Calculated properties

With r2SCAN+rVV10, we obtain for BaSiF6 (#148) a density of 4.60 g/cm³ and a cohesive energy of 5.44 eV/atom. When BaSiF6 (rhombohedral, R-3m) is measured, the density is 4.29 g/cm³.

Calculations on TlBi2O6 (#162) with DFT (r2SCAN) yield a density of 9.08 g/cm³, an energy above competing phases of 119 meV/atom, a cohesive energy of 3.47 eV/atom and a states at Fermi level of 0.17 per eV per atom.